Formula	Symmetry	Case	Method	Remark	Result	measured
rhombohedral AlInO<sub>3</sub>	R3c	-	GGA-PBEsol	-	average volume per atom 10 Å³/atom	-
diamond cubic Si	-	-	GW (G0W0 from PBE)	-	calculated energy band gap 1.0 eV	band gap = 1.1 eV (diamond structure, 0 K)
C	Fd-3m	(110) surface, 3.8 Å film, hydrogen-capped	GGA-PBEsol	-	calculated energy band gap 2.8 eV	bulk C (diamond, Fd-3m): band gap = 5.48 eV (298 K)
MgCd2ZnS4	P3m1	Fe substituting for Zn, 1 in 4	r2SCAN meta-GGA	doubtful	total spin magnetic moment of the cell 4 Bohr magnetons	-
Ti2Te2P	R-3m	-	LDA (VWN)	-	density of states within about 0.2 eV of the Fermi energy 0.469 states/eV per atom	-
Cu<sub>3</sub>Sb	-	(100) thin film, roughly 9 Å in thickness, outermost Cu sites occupied by Li	r2SCAN meta-GGA	-	electron work function 3.6 eV	-
VOBr	-	Cl substituting for O in a sheet, 25% Cl	GGA-PBEsol	-	density of states within about 0.4 eV of the Fermi energy 0.641 states/eV per atom; spin polarization ratio near the Fermi energy 85.74 %; total spin magnetic moment of the cell 9 Bohr magnetons; largest local spin magnetic moment μ<sub>spin</sub> 1.755 Bohr magnetons	-
(0 1 0)-oriented orthorhombic FeSb<sub>2</sub> surface	Pnnm	film thickness 9.6 Å	GGA-PBEsol	doubtful	⟨d<sub>NN</sub>⟩ 2.480 Å; geometric slab thickness excluding atomic radii 8.417 Å; smallest interatomic separation 2.419 Å	-
trigonal BeBr<sub>2</sub>	P3<sub>1</sub>21	aluminum-on-beryllium substitution, 1 of 9 replaced	GGA-PBE	-	substitutional energy 1.4 eV	-
trigonal In<sub>3</sub>As<sub>2</sub>Sb	P3m1	neutral antisite indium on the arsenic sublattice (site 1 of 2), 24 atoms per supercell, pure elements as reference	PBE+D3	doubtful: it includes the strain energy of another functional's geometry	E<sub>form</sub> 1.6 eV	-
low cristobalite (SiO<sub>2</sub>)	-	neutral vacant oxygen site, 24-atom supercell, Si-rich conditions	RPBE	doubtful: it includes the strain energy of another functional's geometry	E<sub>form</sub> 0.8 eV	-
rhombohedral BiSbSeTe<sub>2</sub>	R3m	-	HSE06 hybrid DFT	-	calculated minimum direct band gap 0.469 eV	-